ZnCN2 (space group I-42d), external pressure of 4 GPa | HSE (remark: without LO-TO splitting) | ω_max(Γ) 2164 1/cm
BaRu2BP (space group I4mm) | SevenNet-l3i5 (machine-learned potential) | ΔHf -0.63 eV atom⁻¹
CuGaI4 (space group I-4), at 2 GPa | r²SCAN | lowest optical phonon frequency at Γ (imaginary shown as negative) 50.44 1/cm
TiAgAl2 (space group P4/mmm) | DFT-LDA | ΔHf -0.30 eV atom⁻¹
MgGa2HfO6 (space group R3), uniaxial [11-20] strain of +2.4% | r²SCAN | atomic volume 10.6 Å^3/atom
CaRuAl2 (space group P4/mmm) | optB88-vdW | atomic volume 18.2 Å^3/atom
Mo2GeSi3 (space group P4mm) | GGA-PBEsol | ΔHf -0.50 eV atom⁻¹
CaTlSbBr5Cl (space group P1) | r²SCAN | calculated electronic band gap 2.98 eV
Y2PdZnAl4 (space group Amm2) | r²SCAN | density ρ 5.048 g/cm^3 | average nearest-neighbor distance 2.695 angstrom | length of lattice vector a 6.799 angstrom | lattice parameter b 4.343 angstrom | unit-cell parameter c 10.19 angstrom | ⟨d⟩ from the Zn site to its 9 NNs 2.780 angstrom
BaCaSe2 (space group P63/mmc) | HSE | calculated direct gap Eg,dir 3.347 eV
Ba3InO (space group Pm-3m) | TM | ΔHf -1.29 eV atom⁻¹
Mg3Ti4Al (space group P4/mmm) | HSE | ΔHf 0.13 eV atom⁻¹
MgCd2Zn2O5 (space group Imm2) | r²SCAN (remark: without LO-TO splitting) | ω_max(Γ) 584 1/cm
ZrHf2TaN4 (space group P2/m) | GGA-PBEsol | K0 296 GPa
InMnGaF6 (space group P312), -3% biaxial strain in the (0001) plane | r2SCAN+rVV10 | atomic volume 15.8 Å^3/atom
PdSb2 (space group Pnnm) | PET-OMAD-S (machine-learned potential) | K0 89 GPa
Ba4BiAsO8 (space group Cmmm), uniaxial [100] strain of +1.5% | HSE (remark: without LO-TO splitting) | ω_max(Γ) 680 1/cm
Zn6HfO8 (space group Fm-3m) | HSE | atomic volume 10.8 Å^3/atom
TiWGe (space group P-62m) | GGA-PBEsol | near-Fermi-level density of states (DOS, window half-width ≈ 0.2 eV) 0.860 states/eV per atom | G_Hill 72.82 GPa | Hill-averaged Young's modulus 194.7 GPa | elastic stiffness constant C11 305.1 GPa | elastic stiffness constant C12 180.8 GPa | elastic stiffness constant C13 141.5 GPa
HgPO2I (space group P21/m) | r2SCAN+D3(BJ) | calculated electronic band gap 1.60 eV
InSe (space group I4/mmm) | PBEsol+D3 | calculated electronic band gap 0.00 eV [experimental value: InSe (hexagonal): band gap 1.32 eV (30 K)]
MgCd5S6 (space group P3m1) | r²SCAN | atomic volume 25.0 Å^3/atom
CaGeN (space group P4/nmm) | GGA-PBEsol | atomic volume 15.6 Å^3/atom
CoTeI (space group Pmmn), +0.8% uniaxial strain along [100] | r2SCAN+rVV10 | near-Fermi-level density of states (DOS, window half-width ≈ 0.2 eV) 0.337 states/eV per atom | E(ε) − E(0) 0.599 meV per atom | longitudinal stress in uniaxial tension (+) or compression (−) 0.932 GPa
Mg2Pb5S4Se3 (space group R3m) | r²SCAN | ΔHf -0.89 eV atom⁻¹
Fe2BiSbO8 (space group Immm), +0.8% uniaxial strain along [100] | TASK | calculated electronic band gap 1.34 eV
RhGa2 (space group I4/mcm) | HSE (remark: doubtful) | near-Fermi-level density of states (DOS, window half-width ≈ 0.2 eV) 0.376 states/eV per atom | G_Hill 59.92 GPa | Hill-averaged Young's modulus 156.7 GPa | VRH Poisson's ratio 0.308
VMoGe4 (space group C2/m) | r²SCAN | length of lattice vector a 8.827 angstrom | lattice parameter b 3.292 angstrom | unit-cell parameter c 6.570 angstrom | density ρ 8.197 g/cm^3 | average nearest-neighbor distance 2.654 angstrom | lattice angle β of the conventional cell 111.8 deg
LuAg2 (space group I4/mmm) | PET-OMAD-S (machine-learned potential) | lowest optical phonon frequency at Γ (imaginary shown as negative) 117.3 1/cm
Sc4PTe4 (space group C2/m) | r²SCAN | atomic volume 26.0 Å^3/atom
Zr2NbIr (space group Ama2) | GGA-PBEsol | Debye characteristic temperature from elastic data 263.0 K
Ba2AuAs (space group Fm-3m) | WC (remark: without LO-TO splitting) | ω_max(Γ) 118 1/cm